| Crystal | Symmetry | System | Method | Remark | Result |
|---|---|---|---|---|---|
| AgCoCl₃ | Cmc2₁ | 2D slab, 2 layers | r²SCAN+D3(BJ) | not the ground state | ionization potential 6.5 eV |
| Ga₈N₅P₃ | P3m1 | carbon substituting for nitrogen (site 1 of 5), 1 in 15 | mBEEF | - | theoretical HOMO-LUMO gap 0.000 eV |
| MgGa₂SnN₄ | I-42m | vanadium substituting for tin, 1 in 4 | hybrid DFT (HSE06) | doubtful: it includes the strain energy of another functional's geometry | substitutional energy -2.5 eV |
| AuInCr4S8 | F-43m | - | DFT (r2SCAN) | - | maximum local spin moment 2.915 μ_B |